HSE06 on r2SCAN geometries gives Cd-site Na at a perfect (undissociated) screw dislocation in cadmium(II) telluride (F4̄3m) (Burgers vector 1/2⟨110⟩, line along ⟨110⟩, core structure: shuffle set, in the middle of a six-membered ring, one defect per 18.5 Å of line) (remark: the same calculation in r2SCAN missed its lab check in Si) a segregation energy to the dislocation for charge state -1, sign chosen so that positive means attraction of 0.60 eV.
RPBE on r2SCAN geometries gives dissolved Ru in TiSi2 (Cmcm) (rich limits set by the pure elements or spontaneous vacancies, ignoring other compounds) (remark: the same calculation in r2SCAN missed its lab check; this route is in doubt) a Q (V_Ti mechanism, equilibrium, Ti-rich, from the most stable site) of 8.69 eV and an equilibrium activation energy Q for diffusion via Ti vacancies in the Si-rich limit, measured from its lowest-energy site of 5.24 eV.
r2SCAN-D4//ωB97X-D3(BJ) predicts that the reactant complex of the gas-phase abstraction Pt(CH3)2(cod) + Br → Pt(cyclo[CH2CH2CHCHCH2CHCHCH])(CH3)2 + HBr (doublet; cod: 1,5-cyclooctadiene) (remark: not checked against measurements) has a relative enthalpy ΔH at 298 K (isolated reactants taken as zero) of -116.6 kJ mol⁻¹.
PBEsol predicts that Gd,F-codoped polar orthorhombic HfO₂ (Pca2₁) with Gd on 12.5% of cation sites and F on 6.25% of anion sites (zero external stress, single Hf₂₈Gd₄O₆₀F₄ SQS cell, lowest-lying free (unconstrained) switching path found, 32-f.u. cell) (remark: not checked against measurements) has a switching barrier Eb of 58.6 meV per formula unit.
HSE06+D3(BJ)//r2SCAN+rVV10 gives Pt_2/Ge(100)-p(2×2), clean, asymmetric dimers (minimum-energy geometry found, adsorbate–surface reaction allowed) (remark: the same calculation in r2SCAN+rVV10 missed its lab check; may include a change of the surface itself; an atom lies within the surface; it reacts with the surface, and a lower structure may well be missing) an energy gain per atom on clustering of isolated adatoms (positive if clustering is favourable) of 0.18 eV.
DD-r2SCAN predicts that C on O's site in HfO2 (Pca21) (on the O site with 3 Hf neighbours at a mean 2.10 Å, net spin 1 μB at charge +1 and 0 μB at charge 0, in a metastable form at charge +1) has an ε(+/0) − Ev of 3.51 eV and an Ec − ε(+/0) of 3.37 eV.
rev-vdW-DF2//r2SCAN+rVV10 gives the reaction Mg(SCH3)* + F* + CH3SH(g) → Mg(SCH3)2* + HF(g) at a top Mg atom (originally bonded to 5 F) on MgF₂(110) slab (simulation cell with a 1.58 nm² cross-section parallel to the surface) (remark: not checked against measurements; a state may be metastable) a reaction energy of the ligand's uptake of 1.53 eV.
HISS predicts that As on Si's site next to interstitial Si in diamond cubic Si (Fd-3m) (net spin 0 μB at charge +1 and 1 μB at charge 0) (remark: it has rearranged away from the named sites) has an offset ΔQ of the potential energy curve minima for charge states +1 and 0 of 7.53 amu^½ Å and a largest atomic displacement between the +1 and 0 charge states of 0.69 Å.
PBEsol gives a kink in the [011]-oriented step on the (100) surface of cobalt metal (Fm3̄m) (averaged over cobalt atoms having 10 neighbors within a 2.94 Å radius, from high-index (11 2̄ 1) without reconstruction, 7.3 Å between kinks, terraces of width 9.0 Å) an outward displacement from the bulk position normal to the vicinal surface of 0.02 Å, a mean signed deviation of bond lengths from their bulk values of -0.4 %, a centroid of the occupied d-projected DOS with respect to EF of -2.18 eV and a local magnetic moment of 1.69 μ_B.
HSE06 on r2SCAN geometries predicts that a Ga atom (bonded to 5 O; to 4 O without the defect; 2.38 Å from the defect) at interstitial H (charge -1; as a hydroxyl; nearest metals Ga at 2.4 Å, Ga at 2.7 Å, Ga at 2.7 Å, In at 2.7 Å and In at 2.8 Å) in non-crystalline In–Ga–Zn oxide with [In]:[Ga]:[Zn] = 1:3:2 (remark: such values missed their lab check; a learned potential made the glass; metals trap two of the electrons, and in HSE06 such forms are almost never as stable as charge +1) has a C_Q(⁷¹Ga) of -12.5 MHz.
r2SCAN on HSE06 geometries predicts that Ga on Si's site next to O on C's site in 4H-SiC (P63mc) (4H polytype, charge 0, spin 1/2, on the hexagonal site of Si and the quasi-cubic site of C, about C1 symmetry, nucleus: Si with 3 C at 1.85 Å, with the most spin) has a ∫(ρ↑ − ρ↓) dV over the atom's Voronoi cell of 0.387 electrons.
r2SCAN+rVV10 gives the band of the rock of CH3 bonded to C (mixed with the wag of CH2 bonded to C and Zn; the 2nd highest in wavenumber of 4 such; one mode per cell) at the reacting site after the step ZnEt2 → ZnEt* + Et* on bare Ru(0001) surface (cell covering 1.0 square nanometres) (remark: the product may have lower forms) an assigned motion's contribution to the vibrational band of 48 %.
HISS predicts that V_N defect in the interface region of Si₂N₂O on Si(001) (site in the amorphous Si₂N₂O film, 4.3 Å off interface 1, CN = 3 (Si)) (remark: one site in one model; shallow levels aren't counted) has an equilibrium charge state at EF = E_VBM of Si of 1 e and a stable charge state with the Fermi level at the conduction band minimum of Si of -1 e.
r2SCAN gives H interstitial in an amorphous Sn-Zn mixed oxide (Sn:Zn = 1:1 by moles of metal) (+1 charge state, Zn–OH–Sn hydroxyl, d(Zn–O) = 2.01 Å, d(Sn–O) = 2.01 Å, d(H···O) = 1.66 Å to the next O) (remark: a learned potential made the glass; this method's wavenumbers just missed their lab check) a harmonic O-H stretching frequency of 2973 cm-1, an interatomic distance of the O–H bond of 1.002 Å and a QB(H) of 0.63 e.
r2SCAN predicts that an O atom (bonded to 1 In and 2 Ga; 3.71 Å from the defect) at an O vacancy holding one H (charge +1; as H on metal; the missing O was bonded to 2 In and 1 Ga; nearest metals In at 2.1 Å, In at 2.3 Å, Ga at 2.7 Å, Zn at 3.0 Å and Ga at 3.2 Å) in amorphous In-Ga-Zn oxide (In:Ga:Zn = 2:1:3) (remark: such values missed their lab check; a learned potential made the glass; includes a lasting rearrangement of the glass) has a ¹⁷O quadrupole coupling C_Q (eQV_zz/h) of 4.87 MHz and a quadrupole asymmetry parameter η of 0.22.
G0W0@ωB97X-D3(BJ)//ωB97X-D3(BJ) gives gaseous BMe(NH3) (name: ammine(methyl)boron) (remark: not checked against measurements) a binding energy of occupied level 6 counted down from the HOMO, degenerate levels counted once of 22.4 eV and a binding energy of occupied level 7 counted down from the HOMO, degenerate levels counted once of 30.1 eV.
DD-r2SCAN gives the Moᵢ defect in corundum (aluminium oxide) (total magnetization (μB): 2 for q = +4, 3 for q = +3) (remark: the same atoms are lower as another defect; an unsure charge correction; such values missed their lab check) a Franck–Condon relaxation energy in charge state +4 after a vertical transition from charge state +3 of 1.20 eV, a SHR in charge state +4, from the geometry of charge state +3 of 13, an accepting-mode phonon energy ħΩ for charge state +4, along the +4/+3 configuration coordinate of 82 meV, a Franck–Condon relaxation energy in charge state +3 after a vertical transition from charge state +4 of 1.24 eV, a SHR in charge state +3, from the geometry of charge state +4 of 14 and an accepting-mode phonon energy ħΩ for charge state +3, along the +4/+3 configuration coordinate of 83 meV.
PBEsol predicts that Mn segregated to the coincidence interface between Ru(0001) and TiN(001) (interfacial solute density of one atom per 1.01 nm², 16:11 surface cells in coincidence at 4.3°, TiN side strained by 3.1% and -0.2%) (remark: the same calculation in r2SCAN missed its lab check; an idealized interface, with no sites tried inside the TiN) has a Rice-Wang ΔW_sep per solute, solute retained on the cleaved TiN surface (< 0 embrittling) of 2.95 eV.
harmonic transition-state theory on optB88-vdW//rev-vdW-DF2 predicts that the elementary step Mo(acac)2* + O* → Mo(acac)* + CH₃C(O)₂CHC(CH₃)O* (acac = acetylacetonate) on Mo(111) (acac: acetylacetonate) (remark: the same calculation in rev-vdW-DF2 missed its lab check on barriers) has a log10 of the forward rate constant in s⁻¹ at 200 °C, per site at unit coverages of -2.3, a log10 of the forward rate constant in s⁻¹ at 300 °C, per site at unit coverages of 0.4, a log10 of the forward rate constant in s⁻¹ at 400 °C, per site at unit coverages of 2.2 and a log10(k_rev/s⁻¹) at 300 °C, per site at unit coverages of 6.2.
RPBE//rev-vdW-DF2 gives Al(N(CH3)2)(iPr-amd) adsorbed on Al-terminated Ni2Al3(10-11) (iPr-amd: N,N'-diisopropylacetamidinate) (remark: the same calculation in rev-vdW-DF2 missed its lab check) a reaction energy to form it from solid aluminum and gaseous CH₄, NH₃ and H₂ of 9.64 eV.
r2SCAN gives an O atom (bonded to 4 In; 3.43 Å from the defect) at an O vacancy (charge 0; the missing O was bonded to 4 In; nearest metals In at 1.8 Å, In at 1.9 Å, In at 2.4 Å, In at 2.5 Å and Ga at 3.5 Å) in amorphous InGaO_x (In/Ga = 2/1) (remark: not checked against measurements; a learned potential made the glass; with the core hole its sign may differ) an initial-state O 1s core-level binding energy shift relative to the O average in the defect-free film of -0.18 eV and an initial-state O 1s core-level binding energy shift relative to the same atom in the defect-free structure of -0.16 eV.
PBEsol on HSE06 geometries predicts that V_O–V_O in zircon (ZrSiO₄) (charge -1, spin 1/2, about C2 symmetry, nucleus: O with 1 Si at 1.63 Å and 2 Zr at 2.14 to 2.27 Å, 4.03 Å from the atom with the most spin, mean of 2 alike) (remark: this charge is never the stable one; the sign means little, as η is near 1) has a CQ(¹⁷O) of -2.41 MHz.
RPBE//rev-vdW-DF2 gives the reaction Cu(P(CH3)3)(Cp)* + H* → Cu(P(CH3)3)* + CpH* on Cu(111) (remark: this method puts whole depositions too far uphill) a surface reaction energy ΔE, each adsorbate in its own cell of -0.10 eV.
transition-state theory on r2SCAN+rVV10 gives one Kr atom in a-Ga₂O₃ (at one cell's bottleneck, in a ring of 6 Ga and 6 O atoms, centred 1.16 Å from the nearest atom of the undisturbed glass, closest contact Kr to O 2.64 Å) (remark: not checked against measurements; a learned potential made the glass; bonds of the glass change; a lower path may be missing; uncertain by an order of magnitude or more; a real film may be far more permeable) a decimal logarithm of the permeability P (mol m⁻¹ s⁻¹ Pa⁻¹) of that simulation cell in the dilute-gas limit at 25 °C of -108.8, a decimal logarithm of the permeability P (mol m⁻¹ s⁻¹ Pa⁻¹) of that simulation cell in the dilute-gas limit at 200 °C of -73.9 and a decimal logarithm of the permeability P (mol m⁻¹ s⁻¹ Pa⁻¹) of that simulation cell in the dilute-gas limit at 400 °C of -56.2.